1. Rh4 Sb1 Zn3 [I4/mmm, #139]: MS0 (remark: doubtful: it includes the strain energy of another functional's geometry) ΔEf -0.48 eV atom⁻¹
2. (101)-oriented Cu2 La1 Zn4 surface [I4/mmm, #139], 8.0 Å film: DFT (r2SCAN) E_vac − EF 4.48 eV